Computed values

SnSiO4 [P2] (+0.8% biaxial strain in the (010) plane) was studied in PBEsol, where its d_max from Si to its first coordination shell equals 1.651 angstrom and its out-of-plane strain ε⊥ for the (010) orientation equals -0.819 %.
Within PBE, orthorhombic CoAuSi2 [Pmn2_1, orthorhombic] (-1.2% uniaxial strain parallel to [100]) is found to have a d_max from Si to its first coordination shell of 2.712 angstrom and a strain averaged over the two transverse directions of 0.471 %.
Within PBE, orthorhombic CoNi3Si8 [Pmmm, orthorhombic] is found to have a d_max from Si to its first coordination shell of 2.362 angstrom.
Within PBE, orthorhombic ordered Ge0.75Si0.25O2 [Immm, orthorhombic] (-1.2% uniaxial strain parallel to [100]) is found to have a d_max from Si to its first coordination shell of 1.894 angstrom and a strain averaged over the two transverse directions of 0.451 %.
orthorhombic titanium orthosilicate [Cmmm, orthorhombic] (+0.8% uniaxial strain parallel to [100]) was studied in PBE, where its d_max from Si to its first coordination shell equals 1.844 angstrom and its strain averaged over the two transverse directions equals -0.126 %.
C54-titanium disilicide (+1% (001) biaxial strain) was studied in PBE, where its d_max from Si to its first coordination shell equals 2.830 angstrom and its out-of-plane strain ε⊥ for the (001) orientation equals -0.244 %.
HfPt3Si4 [Pm] (+1.6% uniaxial strain along [100]) was studied in r2SCAN, where its d_max from Si to its first coordination shell equals 2.866 angstrom and its strain averaged over the two transverse directions equals -0.624 %.
Within r2SCAN, monoclinic Si11C [Pm, monoclinic] (+0.5% (001) biaxial strain) is found to have a d_max from Si to its first coordination shell of 2.459 angstrom and an out-of-plane strain ε⊥ for the (001) orientation of -0.177 %.
Within PBE, orthorhombic Hf2TiMoSi4 [Pmmm, orthorhombic] (at p = 3 GPa) is found to have a d_max from Si to its first coordination shell of 3.022 angstrom and a ΔV/V of -2.140 %.
Within r2SCAN, SnGeSi5C5 [Cm] (-2% biaxial strain in the (001) plane) is found to have a d_max from Si to its first coordination shell of 1.943 angstrom and an out-of-plane strain ε⊥ for the (001) orientation of 0.938 %.
Ni3PtSi4 [Pm] (+2.4% uniaxial strain along [001]) was studied in r2SCAN, where its d_max from Si to its first coordination shell equals 2.747 angstrom and its strain averaged over the two transverse directions equals -0.743 %.
orthorhombic ordered Ge0.4Si0.6 [Imm2, orthorhombic] was studied in r2SCAN, where its d_max from Si to its first coordination shell equals 2.400 angstrom.
monoclinic silica [C2/c, monoclinic] (-1.6% uniaxial strain parallel to [001]) was studied in PBEsol, where its d_max from Si to its first coordination shell equals 1.623 angstrom.
Within PBEsol, orthorhombic FeNiSi2 [Pmn2_1, orthorhombic] (-1.5% (001) biaxial strain) is found to have a d_max from Si to its first coordination shell of 2.545 angstrom and an out-of-plane strain ε⊥ for the (001) orientation of 1.274 %.
Within LDA, orthorhombic W2MoSi6 [C222, orthorhombic] (-1.2% (010) biaxial strain) is found to have a d_max from Si to its first coordination shell of 2.685 angstrom and an out-of-plane strain ε⊥ for the (010) orientation of 0.672 %.
Within r2SCAN, Pb3Si5 [Pmm2] (+1% uniaxial strain along [100]) is found to have a d_max from Si to its first coordination shell of 2.666 angstrom and a strain averaged over the two transverse directions of -0.268 %.
monoclinic ordered NiSi0.25Ge0.75 [Pm, monoclinic] (-1% uniaxial strain parallel to [001]) was studied in PBEsol, where its d_max from Si to its first coordination shell equals 2.421 angstrom and its strain averaged over the two transverse directions equals 0.325 %.
orthorhombic IrNiSi2 [Pmn2_1, orthorhombic] was studied in PBE, where its d_max from Si to its first coordination shell equals 2.751 angstrom.
orthorhombic HfTi2TaSi4 [Pmmm, orthorhombic] (at p = 12 GPa) was studied in r2SCAN, where its d_max from Si to its first coordination shell equals 2.910 angstrom and its ΔV/V equals -7.481 %.
Within PBE, monoclinic Ti7NiSi8 [Cm, monoclinic] (at p = 4 GPa) is found to have a d_max from Si to its first coordination shell of 2.802 angstrom and a ΔV/V of -2.769 %.
orthorhombic Ta3TiSi8 [C222, orthorhombic] (+2.4% uniaxial strain parallel to [010]) was studied in r2SCAN, where its d_max from Si to its first coordination shell equals 3.251 angstrom and its strain averaged over the two transverse directions equals -0.755 %.
SnGe7Si4 [Cm] (-0.75% biaxial strain in the (010) plane) was studied in PBE, where its d_max from Si to its first coordination shell equals 2.548 angstrom and its out-of-plane strain ε⊥ for the (010) orientation equals 0.351 %.
monoclinic ordered TiSi0.5Ge0.5 [P2/m, monoclinic] (-2.4% uniaxial strain parallel to [100]) was studied in PBE, where its d_max from Si to its first coordination shell equals 2.900 angstrom and its strain averaged over the two transverse directions equals 0.599 %.
Within PBEsol, orthorhombic TiHf2NbSi4 [Pmmm, orthorhombic] is found to have a d_max from Si to its first coordination shell of 3.014 angstrom.
GeSiO4 [Cmmm] (+0.75% uniaxial strain along [100]) was studied in PBEsol, where its d_max from Si to its first coordination shell equals 1.815 angstrom and its strain averaged over the two transverse directions equals -0.092 %.
Ge3Si3N8 [C2] (+1% biaxial strain in the (010) plane) was studied in PBE, where its d_max from Si to its first coordination shell equals 1.778 angstrom and its out-of-plane strain ε⊥ for the (010) orientation equals -1.030 %.
Y2Al2GeSi [C2/m] (+1.5% biaxial strain in the (100) plane) was studied in PBE, where its d_max from Si to its first coordination shell equals 3.068 angstrom and its out-of-plane strain ε⊥ for the (100) orientation equals -0.531 %.
Within PBEsol, IrCoNi2Si4 [Pm] (-1.5% biaxial strain in the (001) plane) is found to have a d_max from Si to its first coordination shell of 2.640 angstrom and an out-of-plane strain ε⊥ for the (001) orientation of 1.462 %.
Sn9Si7 [Cm] (+2.4% biaxial strain in the (001) plane) was studied in PBEsol, where its d_max from Si to its first coordination shell equals 2.671 angstrom and its out-of-plane strain ε⊥ for the (001) orientation equals -2.293 %.
Within PBE, orthorhombic TaIrSi2 [Pmn2_1, orthorhombic] (-1.5% (001) biaxial strain) is found to have a d_max from Si to its first coordination shell of 2.793 angstrom and an out-of-plane strain ε⊥ for the (001) orientation of 1.471 %.
triclinic Si2As3PO14 [P1, triclinic] (+1% (001) biaxial strain) was studied in PBEsol, where its d_max from Si to its first coordination shell equals 1.827 angstrom and its out-of-plane strain ε⊥ for the (001) orientation equals -0.662 %.
Within r2SCAN, monoclinic ordered Hf0.125Ti0.875Si [Pm, monoclinic] (-1.6% uniaxial strain parallel to [100]) is found to have a d_max from Si to its first coordination shell of 2.823 angstrom and a strain averaged over the two transverse directions of 0.380 %.